Computed values

Crystal  Case  Method  Remark  Plane-resolved DOS at E = EF in cation plane no. 1 [per eV per cation]  Plane-resolved DOS at E = EF in cation plane no. 2 [per eV per cation]  Plane-resolved DOS at E = EF in cation plane no. 3 [per eV per cation]  Plane-resolved DOS at E = EF in cation plane no. 4 [per eV per cation]  Plane-resolved DOS at E = EF in cation plane no. 5 [per eV per cation]  Plane-resolved DOS at E = EF in cation plane no. 6 [per eV per cation]
a shorted capacitor of wurtzite Al0.67Sc0.33N (0001) between W(110) electrodes  8 cation planes thick, ordered alloy with zigzag chains of the rarer cation, bcc W strained to fit the film, abrupt single-domain model, with 2/3 N added for each outermost cation at its top interface, polarized toward the top interface, planes counted from the interface that the polarization points away from  r2SCAN+rVV10  not checked against measurements  0.049  0.0045  0.00057  7.4e-05  7.1e-05  0.00035